First-principles data

Task: estimate the r2SCAN result for a dilute Co solute in ZnTi4N3 (P63/mmc).
Answer: solution energy of Co 0.80 eV, E_sol(Co) at the solubility limit 1.10 eV and misfit volume of Co -3.8 Å3

Task: estimate the LDA result for a dilute solid solution of cobalt in Zr6CN (P-31c).
Answer: solution energy of Co -0.49 eV, E_sol(Co) at the solubility limit 0.52 eV and misfit volume of Co 5.1 Å3

Task: estimate the r2SCAN result for a dilute solid solution of cobalt in Nb3B2 (P4/mbm).
Answer: solution energy of Co 0.60 eV, E_sol(Co) at the solubility limit 0.69 eV and misfit volume of Co -5.9 Å3

Task: estimate the r2SCAN result for a dilute solid solution of cobalt in CrW8 (I4/mmm).
Answer: solution energy of Co 0.47 eV, E_sol(Co) at the solubility limit 0.47 eV and misfit volume of Co 0.1 Å3

Task: estimate the r2SCAN result for a dilute Co solute in Sc3Si5 (P-62m).
Answer: solution energy of Co -0.52 eV, E_sol(Co) at the solubility limit 0.68 eV and misfit volume of Co -1.1 Å3

Q: What does r2SCAN give for a dilute solid solution of cobalt in Ti4C3 (C2/m)?
A: The solution energy of Co is 1.35 eV, the E_sol(Co) at the solubility limit is 1.86 eV and the misfit volume of Co is 9.3 Å3.

Task: estimate the PBEsol result for a dilute solid solution of cobalt in Ru3Mo (P63/mmc).
Answer: solution energy of Co 0.03 eV, E_sol(Co) at the solubility limit 0.17 eV and misfit volume of Co -3.1 Å3

Task: estimate the r2SCAN result for a dilute solid solution of cobalt in MoTi4C4 (I4/m).
Answer: solution energy of Co 1.13 eV, E_sol(Co) at the solubility limit 1.13 eV and misfit volume of Co -3.8 Å3

Task: estimate the r2SCAN result for a dilute solid solution of cobalt in Cr3Si4 (I4/mmm).
Answer: solution energy of Co 0.20 eV, E_sol(Co) at the solubility limit 0.87 eV and misfit volume of Co 0.4 Å3

Task: estimate the r2SCAN result for a dilute solid solution of cobalt in CuY2Ge3 (Fmmm).
Answer: solution energy of Co -0.18 eV, E_sol(Co) at the solubility limit 0.44 eV and misfit volume of Co -0.8 Å3

Task: estimate the r2SCAN result for a dilute solid solution of cobalt in TiHfC2 (R-3m).
Answer: solution energy of Co 2.07 eV, E_sol(Co) at the solubility limit 2.07 eV and misfit volume of Co 8.4 Å3